Simulation summary

formula	space group	method	mean Bader charge (La) [e]	mean Bader charge (Ag) [e]	mean Bader charge (Zn) [e]
La-Ag-Zn compound LaAg₄Zn	F-43m	DFT-r2SCAN	1.53	-0.34	-0.15